Calculated properties

monoclinic HfO2 in P21/c, As on O's site, on the O site with 3 Hf neighbours at a mean 2.08 Å, net spin 0 μB at charge +1 and 1 μB at charge 0
functional: DD-r2SCAN
remark: it has rearranged away from the named sites; a lower electronic state was found; one charge is never the lowest (negative U); such values missed their lab check
PL FWHM (0 K, electron capture, initial charge +1): 0.51 eV

silicon, substitutional platinum (Pt_Si), M_tot = 0 μ_B at q = +2, M_tot = 1 μ_B at q = +1
functional: DD-r2SCAN
remark: such values missed their lab check
PL FWHM (0 K, electron capture, initial charge +2): 0.10 eV

beta-Si3N4 in P63/m, Cr on Si's site, net spin 2 μB at charge 0 and 3 μB at charge -1
functional: HSE06
remark: such values missed their lab check
PL FWHM (0 K, electron capture, initial charge 0): 0.62 eV
luminescence band width at 0 K for capture of a hole by the defect with charge -1: 0.61 eV